Computed values

## BeHg2Zn2Se5 (space group I-4m2), -1.2% uniaxial strain along [100]
r2SCAN results
calculated E_gap: 0.8 eV

## MnNiCu2 (space group I4/mmm)
LDA results
calculated E_gap: 0.0 eV